{"formula": "In4NP2As", "sg": "R3m", "case": "at 6 GPa", "xc": "GGA-PBEsol", "mean density of states in a window of roughly ±0.2 eV centred on E_F [states/eV per atom]": 0.082}
{"formula": "tungsten phosphide", "sg": "P63/mmc", "case": "starting from the NiAs-type structure", "xc": "LDA", "mean density of states in a window of roughly ±0.2 eV centred on E_F [states/eV per atom]": 0.379, "mean Fermi velocity ⟨v_F⟩ [10⁵ m/s]": 6.837}
{"formula": "Hf2CB", "sg": "P4/nmm", "xc": "r²SCAN", "mean density of states in a window of roughly ±0.2 eV centred on E_F [states/eV per atom]": 0.319}
{"formula": "ordered MoSi0.5Ge1.5", "sg": "C2", "xc": "GGA-PBEsol", "mean density of states in a window of roughly ±0.2 eV centred on E_F [states/eV per atom]": 0.349, "Voigt–Reuss–Hill shear modulus [GPa]": 90.54, "VRH-averaged elastic modulus E [GPa]": 233.2, "direction-averaged Drude plasma frequency [eV]": 2.551, "orientationally averaged ρλ figure of merit [10⁻¹⁶ Ω m²]": 28.98, "isotropic Poisson ratio (VRH)": 0.288}
{"formula": "ScLaPt2Al2", "sg": "P-3m1", "xc": "LDA", "mean density of states in a window of roughly ±0.2 eV centred on E_F [states/eV per atom]": 0.667}
{"formula": "Mg2LuZn4", "sg": "I4/mmm", "xc": "rVV10", "mean density of states in a window of roughly ±0.2 eV centred on E_F [states/eV per atom]": 0.340}
{"formula": "Ti4NiAg", "sg": "P4/mmm", "case": "on the lattice of Ti4NiCu", "xc": "GGA-PBEsol", "mean density of states in a window of roughly ±0.2 eV centred on E_F [states/eV per atom]": 0.573}
{"formula": "GaBNSb", "sg": "P3m1", "case": "(0001) plane strained biaxially by +1.2%", "xc": "LDA", "mean density of states in a window of roughly ±0.2 eV centred on E_F [states/eV per atom]": 0.129, "energy difference ΔE with respect to the unstrained lattice [meV/atom]": 3.700, "⟨σ_∥⟩ (tension positive) [GPa]": 3.446}
{"formula": "Sc2Zr2Cu", "sg": "I4/mmm", "xc": "HSE", "mean density of states in a window of roughly ±0.2 eV centred on E_F [states/eV per atom]": 1.186}
{"formula": "Ti2Se3", "sg": "R-3c", "case": "(0001) plane strained biaxially by +0.5%", "xc": "OFR2", "mean density of states in a window of roughly ±0.2 eV centred on E_F [states/eV per atom]": 0.708, "energy difference ΔE with respect to the unstrained lattice [meV/atom]": 0.221, "⟨σ_∥⟩ (tension positive) [GPa]": 0.564}
{"formula": "TiAuAl", "sg": "Immm", "xc": "GGA-PBEsol", "mean density of states in a window of roughly ±0.2 eV centred on E_F [states/eV per atom]": 0.854, "Voigt–Reuss–Hill shear modulus [GPa]": 60.37, "VRH-averaged elastic modulus E [GPa]": 158.9, "direction-averaged Drude plasma frequency [eV]": 3.917, "orientationally averaged ρλ figure of merit [10⁻¹⁶ Ω m²]": 11.62, "isotropic Poisson ratio (VRH)": 0.316}
{"formula": "nickel monosilicide", "sg": "Pmmn", "case": "strained +4.5% in shear between [010] and [100]", "xc": "MN12-SX", "mean density of states in a window of roughly ±0.2 eV centred on E_F [states/eV per atom]": 0.189, "mean Fermi velocity ⟨v_F⟩ [10⁵ m/s]": 7.672}